r²SCAN run on Y3Fe2Al4 [P-1, No. 2] finished: formation energy from the elements = -0.37 eV atom⁻¹
r²SCAN run on CrCoPt2 [P4/mmm] finished: formation energy from the elements = -0.28 eV atom⁻¹
r2SCAN+rVV10 run on Cs3DyY2Se6 [C2/m, No. 12] finished: formation energy from the elements = -2.04 eV atom⁻¹
r²SCAN run on LaPdGe2 [Cmcm] finished: formation energy from the elements = -0.89 eV atom⁻¹
r²SCAN run on IrCu3Al6 [P3m1, No. 156] finished: formation energy from the elements = -0.45 eV atom⁻¹
r²SCAN run on hexagonal Na2CO3 finished: formation energy from the elements = -1.85 eV atom⁻¹ [experimental value: Na2CO3 (C2/m): formation enthalpy = -1131 kJ/mol (298 K)]
r2SCAN+rVV10 run on CePtSb [F-43m, No. 216] finished: formation energy from the elements = -1.22 eV atom⁻¹
r2SCAN+rVV10 run on Ag2AuSiTe4 [I-42m, No. 121] finished: formation energy from the elements = -0.03 eV atom⁻¹
r²SCAN run on Mg4IrAg [C2/m, No. 12] finished: formation energy from the elements = -0.25 eV atom⁻¹
r2SCAN+rVV10 run on Na2Pa2Te5 [Cmce] finished: formation energy from the elements = -1.09 eV atom⁻¹
r²SCAN run on LiAgCuCl4 [Imma, No. 74] finished: formation energy from the elements = -1.06 eV atom⁻¹
r²SCAN run on LaMg2Ag2 [I4/mmm, No. 139] finished: formation energy from the elements = -0.23 eV atom⁻¹
r2SCAN+rVV10 run on Ba2RhIrGe2 [P-4m2, No. 115] finished: formation energy from the elements = -0.72 eV atom⁻¹
r2SCAN+rVV10 run on Cs2Cu2TiSe4 [P42/mcm, No. 132] finished: formation energy from the elements = -1.15 eV atom⁻¹
r2SCAN+rVV10 run on Nb2NiSe4S2 [C2/m, No. 12] finished: formation energy from the elements = -0.86 eV atom⁻¹
r²SCAN run on Sc2IrGa3 [P63/mmc, No. 194] finished: formation energy from the elements = -0.83 eV atom⁻¹